ReMoO5 (space group Cc), -2% biaxial strain in the (100) plane by PBE -> density of states within about 0.4 eV of the Fermi level 0.368 states/eV per atom, energy relative to the unstrained cell 8.775 meV/atom, mean in-plane stress, positive in tension -5.558 GPa
VMn₂Al (space group P4₂/mmc) by PBEsol (remark: doubtful) -> density of states within about 0.4 eV of the Fermi level 0.753 states/eV per atom, largest spin moment on one atom 1.302 μB [experiment: VMn2Al (L21, Fm-3m): ordered moment = 1.5 μB (for Mn, 298 K, neutron powder diffraction)]
HfV₃O₈ (space group Cm) by revPBE -> density of states within about 0.4 eV of the Fermi level 0.369 states/eV per atom, spin polarisation near the Fermi level 97.14 %, largest spin moment on one atom 1.178 μB
W2MoSe9 (space group P-3m1) by r2SCAN -> density of states within about 0.4 eV of the Fermi level 0.720 states/eV per atom
HfPt₆Si₆ (space group P6/mmm), at 10 GPa by LDA (remark: doubtful) -> density of states within about 0.4 eV of the Fermi level 0.440 states/eV per atom
Si₆C₅Ge (space group Cm), +1.6% strain applied along the [001] axis by LDA -> density of states within about 0.4 eV of the Fermi level 0.086 states/eV per atom
Hf₃AlC₂ MAX phase (space group P6₃/mmc) by PBEsol -> density of states within about 0.4 eV of the Fermi level 0.253 states/eV per atom, shear modulus (Hill average) 127.0 GPa, Young's modulus (Hill average) 302.8 GPa, elastic constant C11 356.9 GPa, elastic constant C12 80.29 GPa, elastic constant C13 77.93 GPa
TiSiSb₂O (space group Cm) by PBE -> density of states within about 0.4 eV of the Fermi level 0.410 states/eV per atom
AgAu₃C₈ (space group Amm2), lattice fixed to that of AgAu₃O₈ by LDA -> density of states within about 0.4 eV of the Fermi level 0.454 states/eV per atom
CaSi₆ (space group Cmcm) by PBE+D3 -> density of states within about 0.4 eV of the Fermi level 0.251 states/eV per atom
ZrTi₃Re₈ (space group P3m1), +6.75% [112̄0]/[11̄00] shear strain by r2SCAN -> density of states within about 0.4 eV of the Fermi level 0.917 states/eV per atom, energy relative to the unstrained cell 14.75 meV/atom, shear stress 4.355 GPa
Pd₂TeSe₃ (space group P2₁), +2.4% biaxial strain in (010), no Poisson relaxation by PBEsol -> density of states within about 0.4 eV of the Fermi level 0.564 states/eV per atom, energy relative to the unstrained cell 11.91 meV/atom, mean in-plane stress, positive in tension 3.833 GPa
Cr₂WAlN₄ (space group P3m1) by PW91 (remark: doubtful) -> density of states within about 0.4 eV of the Fermi level 0.606 states/eV per atom
VNbO₄ (space group Pmma), ε = +3% along [010], all other strain components zero by PBE -> density of states within about 0.4 eV of the Fermi level 0.416 states/eV per atom, spin polarisation near the Fermi level 51.94 %, largest spin moment on one atom 1.085 μB, energy relative to the unstrained cell 11.35 meV/atom, uniaxial stress, positive in tension 6.409 GPa
MgAg₂ (space group Cmcm) by PBE -> density of states within about 0.4 eV of the Fermi level 0.313 states/eV per atom
CsOs2O6 (space group Fd-3m), +1.5% biaxial strain in the (001) plane by PBEsol -> density of states within about 0.4 eV of the Fermi level 0.608 states/eV per atom, energy relative to the unstrained cell 4.967 meV/atom, mean in-plane stress, positive in tension 3.792 GPa
InGe2TaTe8 (space group Cm), +1.5% uniaxial strain along [010], other dimensions held by PBE+D3(BJ) -> density of states within about 0.4 eV of the Fermi level 0.321 states/eV per atom, energy relative to the unstrained cell 1.150 meV/atom, uniaxial stress, positive in tension 1.004 GPa
GeC (space group Pm), +2% strain applied along the [100] axis by PBE -> density of states within about 0.4 eV of the Fermi level 0.253 states/eV per atom, energy relative to the unstrained cell 2.772 meV/atom, uniaxial stress, positive in tension 3.519 GPa
VCrSe₂ (space group C2/m), biaxially strained by +2% in the (001) plane by PBE -> density of states within about 0.4 eV of the Fermi level 0.622 states/eV per atom, largest spin moment on one atom 3.413 μB, energy relative to the unstrained cell 4.025 meV/atom, mean in-plane stress, positive in tension 1.837 GPa
Ta₄Nb₄As₃P₅ (space group Pm) by PBE -> density of states within about 0.4 eV of the Fermi level 0.235 states/eV per atom
Co₂Al₁₃Cd (space group Amm2), biaxially strained by +1% in the (001) plane by WC -> density of states within about 0.4 eV of the Fermi level 0.472 states/eV per atom
Mn₃AgN (space group P4̄m2), biaxially strained by -2% in the (001) plane by PBEsol -> density of states within about 0.4 eV of the Fermi level 0.873 states/eV per atom, largest spin moment on one atom 2.709 μB, mean in-plane stress, positive in tension -6.555 GPa [experiment: unstrained Mn3AgN (Pm-3m): ordered moment = 3.1 μB (for Mn)]
Ga₄Al₄N₇As (space group Pm), at 4.5 GPa by r2SCAN -> density of states within about 0.4 eV of the Fermi level 0.048 states/eV per atom
IrNi₇Si₈ (space group Cm), +3% biaxial strain in (001), no Poisson relaxation by PBEsol -> density of states within about 0.4 eV of the Fermi level 0.282 states/eV per atom, mean in-plane stress, positive in tension 11.56 GPa